DFT results

| formula | space group | case | functional | remark | result |
|---|---|---|---|---|---|
| aluminium nitride (AlN) | - | boron–hydrogen defect pair (B_{Al}–H_{i}), charge +1, Cs symmetry, local vibrational mode: the 2nd highest of 3 | r2SCAN meta-GGA | - | mode kinetic energy fraction on the defect B 0.54; fraction of the mode's kinetic energy on an N atom 1.53 Å from the defect's B (largest fraction among 3 such atoms) 0.11; KE(N)/KE(mode) for N at 1.53 Å from defect B (2nd highest ratio of 3 such atoms) 0.08; mode kinetic energy fraction on the defect H 0.05; mode kinetic energy fraction on N at 1.53 Å from the defect B atom (3rd highest value among 3 such neighbors) 0.03; angle between the c axis and the displacement of the defect B atom 45 degrees |
| amorphous Si3N4 with 4.3 NH2 and 4.3 NH per nm² | - | reaction N-H* + MoCl5 → N-MoCl4* + HCl at a full inhibitor layer of benzenethiol (bound by PhSH + NH2* → C6H5S* + NH3; 3.4 per nm²), less one molecule per cell,, 1.16 nm² cell | HSE06-D3(BJ)//r2SCAN+rVV10 | not checked against measurements; from a constrained structure, not a true saddle; its edge-sharing tetrahedra may be unusually reactive; one patch of a glass that a learned potential made; the slab has a lower form | transition-state energy referenced to the reactants at infinite separation -1.08 eV; activation energy from the adsorbed state 0.37 eV; change in transition-state energy on inhibition, inhibited minus uninhibited, most favourable site on each surface 0.18 eV |
| wurtzite GaN | P63mc | Rh on Ga's site, net spin 0 μB at charge +2 and 1 μB at charge +1 | DD-r2SCAN | such values missed their lab check | vertical PL energy, conduction band electron captured by the defect at q = +2 2.01 eV; vertical optical transition energy for electron ionization at q = +1 3.25 eV; vertical photoluminescence energy for hole capture at charge +1 0.44 eV; vertical optical ionization energy, hole to the valence band, initial charge state +2 1.68 eV |
| NbVP | Pnma | r2SCAN structure, axes b < a < c | r2SCAN+SOC + Boltzmann transport with a constant mean free path | not checked against measurements | orbital contribution to the transverse MR ratio (3-axis avg., B·λ = 100 T·nm) 3.9 %; orbital contribution to the transverse MR ratio (3-axis avg., B·λ = 1000 T·nm) 76 %; longitudinal Lorentz-force magnetoresistance Δρ/ρ_0 (three-axis mean, B × mean free path = 100 T nm) 1.4 %; longitudinal Lorentz-force magnetoresistance Δρ/ρ_0 (three-axis mean, B × mean free path = 1000 T nm) 23 % |
| hydrogen interstitial (H_i) in low-density amorphous InGaZnO4, density 5.24 g/cc | - | mean over samples | HSE06 hybrid DFT | a learned potential made the glass; not checked against measurements; the RPA puts such levels lower in energy | +1/-1 charge-state transition level measured downward from the CBM (each charge at its preferred site, non-hydride configurations excluded at -1) -0.65 eV |
| Mo((CH3)3CN)(N(CH3)2)2 adsorbed on Si-terminated tetragonal MoSi2(112) | - | - | rev-vdW-DF2 | this method missed its lab check | E_form using solid Mo and CH4, NH3 and H2 gases as references 3.91 eV |
| amorphous phase of In-Ga-Zn-O with 2:3:1 cation stoichiometry | - | O atom (bonded to 1 In, 2 Ga and 1 Zn at 1.86 to 2.25 Å), defect-free, quenched sample 1 | r2SCAN meta-GGA | such values missed their lab check; a learned potential made the glass | ¹⁷O QCC (C_Q) -1.94 MHz; asymmetry parameter of the nuclear quadrupole interaction 0.50 |
| CH3F on the silicon-terminated IrSi(011) surface, Miller index referred to axes b < a < c | - | - | optB88-vdW//rev-vdW-DF2 | the same calculation in rev-vdW-DF2 missed its lab check on binding energies | ΔG_ads (harmonic approximation, 200 °C, 10 Pa) 0.68 eV; ΔG_ads (harmonic approximation, 300 °C, 10 Pa) 0.89 eV; ΔG_ads (harmonic approximation, 400 °C, 10 Pa) 1.08 eV |
| Ti2AlN | P63/mmc, No. 194 | vacancy-assisted tungsten migration, on Al's site, paired with a vacancy of Al | RPBE on r2SCAN geometries | not checked against measurements | solute–vacancy binding energy (positive = attractive) 0.02 eV |
| RuCl2* → RuCl* + Cl* on Ru(0001) | - | - | harmonic transition-state theory on rev-vdW-DF2 | this method missed its lab check on barriers | log10 of the forward rate constant in s⁻¹ at 200 °C 9.5; log10 of the forward rate constant in s⁻¹ at 300 °C 10.0; log10 of the forward rate constant in s⁻¹ at 400 °C 10.4; log10 of the reverse rate constant in s⁻¹ at 300 °C, per site at unit coverages 7.0 |
| SiHCl3* → SiCl3* + H* on the Si-terminated CoSi2(111) surface | - | - | optB88-vdW//rev-vdW-DF2 | not checked against measurements | reaction energy with each species adsorbed separately -0.86 eV |
| In-Ga-O in the amorphous phase (In:Ga at. ratio 1:1) | - | In atom (neighbours O at 2.04, 2.07, 2.10, 2.16 and 2.27 Å; nearest metal In at 3.09 Å; 3.1 Å from the defect) at interstitial H (charge +1; as a hydroxyl; nearest metals Ga at 2.4 Å, In at 2.7 Å, Ga at 2.8 Å, In at 2.9 Å and In at 3.1 Å) | r2SCAN meta-GGA | not checked against measurements; a learned potential made the glass; includes a lasting rearrangement of the glass; without the cell's charged background, about 0.2 eV higher per unit of positive charge; with the core hole its sign may differ | ΔE_B(In 1s, initial state) with respect to the pristine-film In average 0.55 eV; initial-state In 1s core-level binding energy shift relative to the same atom in the defect-free structure 0.39 eV |
| the aqueous conversion of [In(C5H7O2)(H2O)4]²⁺ (octahedral, singlet, ligand bound by 2 carbonyl O) to [In(C5H7O2)(H2O)5]²⁺ (capped trigonal prismatic, singlet, ligand bound by 2 carbonyl O) | - | balanced by liquid water; ligand, in any protonation state: acetylacetonate | PBE0-D3(BJ)/SMD//B3LYP-D4 with no outer waters | not checked against measurements; a structure keeps a stray imaginary mode | standard ΔG at 25 °C 20.5 kJ mol⁻¹ |
| gaseous IrCp(SMe2) | - | name: (cyclopentadienyl)(dimethyl sulfide)iridium | ωB97M-V//ωB97X-D3(BJ) | a ground state's spin is unsure | cation relaxation energy (E_relaxed − E_neutral geometry) -0.43 eV; energy of the relaxed anion relative to the anion at the neutral geometry -0.53 eV |
| gaseous NbI4⁻ | - | triplet, anion of: niobium tetraiodide | r2SCAN-D4//ωB97X-D3(BJ) | the singlet is spin-contaminated, so the true gap is probably about twice this | singlet–triplet electronic energy gap (E_S − E_T) 0.42 eV |
| reaction Ti(N(CH3)2)4(g) + 13 AlH(CH3)2(g) → Al3Ti(s) + 4 Al(N(CH3)2)(CH3)2(g) + 6 Al(CH3)3(g) + 13/2 H2(g) | - | - | CCSD(T) with measured sublimation enthalpies and rev-vdW-DF2's formation energy of the solid | - | reaction enthalpy at 298 K -7.32 eV |
| co-substituted Y_Al–O_N pair at the 180° (11-20) DW in wurtzite-phase AlN | - | the armchair inversion boundary, charge +1, defect at (0.333, 0.667, 0) and (-0.333, 0.333, 0) of the non-polar parent's cell, one defect per 107 Å² of wall, wall moving held flat | r2SCAN on r2SCAN+rVV10 geometries | not checked against measurements; uncorrected for its images' field, which can attract the wall | overall DW propagation barrier across the defect site (easier direction) 2.151 eV; highest overall energy barrier for domain-wall motion past the defect in the harder direction 2.193 eV |
| reaction [Fe(C2HO4)(H2O)5]²⁺ ⇌ [Fe(C2O4)(H2O)4]⁺ + H2O + H⁺ in aqueous solution | - | ligand, in any protonation state: oxalate | r2SCAN-D4/SMD//B3LYP-D4 with 12 explicit outer waters | the same calculation in ωB97M-V/SMD missed its lab check; the method's mean absolute error on like measurements is 2.6 log units | ionisation constant pKa at 25 °C -4.0 |
| CCHCH2CHCCHCH2CO* → CCHCH2CHCCCH2CO* + H* on Ir(111) | - | - | RPBE//rev-vdW-DF2 | - | activation energy from the adsorbed reactant 0.52 eV |
| Mo3Al | Pm-3n, No. 223 | silicon-for-molybdenum substitution (SiMo) | r2SCAN meta-GGA | - | relaxation volume in a 216-site supercell -1.5 Å³; shortest defect–Mo distance 2.46 angstrom; Bader charge on the Si point-defect atom -0.66 e |
| the gas-phase dissociative electron attachment e⁻ + BCl2(OPh) → BCl(OPh) + Cl⁻ | - | - | B2GP-PLYP-D3(BJ)//ωB97X-D3(BJ) | not checked against measurements | 0 K thermochemical threshold energy 1.57 eV |
| isolated palladium atom on a free-standing hexagonal BN monolayer with a divacancy | - | - | RPBE on r2SCAN+rVV10 geometries | not checked against measurements; leaving the opening costs more | activation energy for penetration of the sheet from the site where it lands 0.87 eV |
| gaseous Mo(NtBu)Br2⁻ | - | quartet, anion of: dibromo(tert-butylimido)molybdenum | PBE0-D3(BJ)//ωB97X-D3(BJ) | a ground state's spin is unsure | E_el(doublet) − E_el(quartet) 0.14 eV |
| amorphous phase of In-Ga-Zn-O with 4:1:1 cation stoichiometry | - | In atom (bonded to 6 O at 2.09 to 2.44 Å), defect-free, quenched sample 2 | r2SCAN meta-GGA | such values missed their lab check, which had only other elements; a learned potential made the glass | ¹¹⁵In quadrupolar coupling constant C_Q 213 MHz; asymmetry parameter of the nuclear quadrupole interaction 0.89 |
| pair of neutral P and Ir atoms in vacuum | - | lowest electronic state found, spin-unrestricted | scalar-relativistic r2SCAN | - | expectation value of the total spin-squared operator S² at r = 1.2 Å 0.00; expectation value of the total spin-squared operator S² at r = 1.3 Å 0.00; expectation value of the total spin-squared operator S² at r = 1.4 Å 0.00; expectation value of the total spin-squared operator S² at r = 1.5 Å 0.00; expectation value of the total spin-squared operator S² at r = 1.6 Å 0.00; expectation value of the total spin-squared operator S² at r = 1.8 Å 0.00 |
| gas-phase dissociation InMe(SiH3) → InMe + SiH3 | - | - | B2GP-PLYP-D3(BJ)//ωB97X-D3(BJ) | not checked against measurements | 0 K bond dissociation energy 1.06 eV |
| CH3CH(CH3)OH* → CH3C(CH3)OH* + H* on Co(0001) | - | - | harmonic transition-state theory on r2SCAN+rVV10//rev-vdW-DF2 | the same calculation in rev-vdW-DF2 missed its lab check on barriers | log10 of the forward rate constant in s⁻¹ at 200 °C 2.9; log10 of the forward rate constant in s⁻¹ at 300 °C 4.6; log10 of the forward rate constant in s⁻¹ at 400 °C 5.8; log10 of the reverse rate constant in s⁻¹ at 300 °C, per site at unit coverages 7.0; log10 of the probability of reaction per surface impingement from the gas at 300 °C -4.9 |
| tetragonal (P42/nmc) ZrO2 with Nb on 12.5% of the cation sites and N on 6.25% of the anion sites | - | stress-free, one quasi-random Zr28Nb4O60N4 cell | r2SCAN+rVV10 | - | Z*(Nb), mean 5.99 e; Z*(Zr), mean 5.51 e; Z*(O), mean -2.75 e; Z*(N), mean -3.22 e |
| V_O–N complex near the a-HfO2/a-InGa3Zn2O8 interface | - | 2.5 Å into the amorphous InGa3Zn2O8 from interface 1 | HISS | one site in one model; includes a wider rearrangement of the stack; a lower structure may be missing; its depth differs with its charge; not checked against measurements | passivation reaction energy at the midgap Fermi level of amorphous InGa3Zn2O8, chemical potential set by N2 molecules (negative if exothermic) 0.07 eV; reaction energy of passivation by NH3 with release of 3/2 H2, Fermi level at midgap of amorphous InGa3Zn2O8 (negative = exothermic) 1.30 eV |
| bare tungsten(110) | - | reaction SiMe3(OMe) → C4H11OSi* + H* (by C-H scission; SiMe3(OMe) = methoxytrimethylsilane), 1.13 nm² cell | rev-vdW-DF2//r2SCAN+rVV10 | not checked against measurements | annealed-surface reaction energy, separated reactants to adsorbed products -1.88 eV |
| reaction Mo((CH3)3CNH2)N* → MoN* + (CH3)3CNH2* on Mo/N-terminated β-Mo2N(001) | - | - | optB88-vdW//rev-vdW-DF2 | this method puts whole depositions too far uphill | reaction energy with each species adsorbed separately 0.24 eV |
| amorphous phase of In-Ga-Zn-O with 1:3:2 cation stoichiometry | - | Zn atom (neighbours O at 1.84, 1.86 and 2.16 Å; nearest metal Ga at 2.82 Å; 2.75 Å from the defect) at an O vacancy (charge +2; the missing O was bonded to 2 In and 2 Zn; nearest metals In at 2.0 Å, In at 2.2 Å, Zn at 2.7 Å, Zn at 3.2 Å and Zn at 3.7 Å) | r2SCAN meta-GGA | such values missed their lab check; a learned potential made the glass | ⁶⁷Zn NQCC (C_Q) -50.1 MHz; asymmetry parameter of the nuclear quadrupole interaction 0.59 |